| Compound | Case | Method | Result |
|---|---|---|---|
| cyclo[CH2CHCHCHCHCH] on Ru(0001) + 5.9 Cl/nm² | periodic surface cell of 1.02 square nanometres | rev-vdW-DF2 | shortest bond from adsorbate C to surface Ru 2.17 Å; longest C-C bond length within the adsorbate 1.50 Å |
| Al/Ru-terminated RuAl(110) with adsorbed cyclo-CH2CH2CH2CH2CH | - | rev-vdW-DF2 | shortest bond from adsorbate C to surface Ru 2.23 Å; shortest bond from adsorbate H to surface Ru 1.80 Å; longest C-H bond length within the adsorbate 1.23 Å; longest C-C bond length within the adsorbate 1.55 Å |